| Crystal | Symmetry | Method | Heat of formation [eV/atom] |
|---|---|---|---|
| cubic zinc indium sulfide | - | DFT-r2SCAN | -0.83 |
| Zr$_2$MoO$_4$(PO$_4$)$_2$ (zirconium molybdate phosphate) | Pbcn | DFT-r2SCAN | -2.86 |
| PbZrS$_3$ | Pnma | r2SCAN+rVV10 | -1.36 |
| NaMgBO$_3$ | C2/c | DFT-PBEsol | -2.45 |